DFT results

* La2SbBi in R-3m, neutral La vacancy, 28-atom cell, from the pure elements: PBEsol formation energy 5.3 eV
* InAlSb2 in P-4m2, #115, neutral Al monovacancy (VAl), 32-atom simulation cell, with respect to the elemental phases: LAK (remark: doubtful: it includes the strain energy of another functional's geometry) formation energy 1.8 eV
* tetragonal pentatantalum trisilicide, Nb incorporated on the Ta sublattice (NbTa) (4-fold site), doped with 5% niobium: PBE density of states within about 0.4 eV of the Fermi level 0.365 states/eV per atom
* elemental tantalum (Ta) in Im-3m, #229: PBEsol density of states within about 0.4 eV of the Fermi level 1.273 states/eV per atom, Drude plasma energy (mean over directions) 9.100 eV, resistivity times mean free path, ρλ (mean over directions) 4.131 10⁻¹⁶ Ω m² [measured: plasma energy 6.2 eV]
* TiW in Cmmm, #65: PBE density of states within about 0.2 eV of the Fermi level 1.406 states/eV per atom, mean Fermi velocity 3.967 10⁵ m/s
* Al4P2AsSb (010) in Cm, #8, film 6.1 angstroms in thickness: HSE06 (remark: doubtful: the step to a band edge, which was taken from another method's bands, may not hold here) electron affinity 4.9 eV
* SnPtSSe3 in P3m1, #156, neutral interstitial S (S_i), 24-atom simulation cell, with respect to the elemental phases: SevenNet-l3i5 (machine-learned potential) (remark: doubtful: it includes the strain energy of another functional's geometry) formation energy 1.8 eV
* Ru2CoNi (110) in Pmmm, #47, film 4.2 angstroms in thickness: PBEsol density of states within about 0.2 eV of the Fermi level 1.322 states/eV per atom, spin polarisation near the Fermi level -4.48 %, largest spin moment on one atom 1.093 μB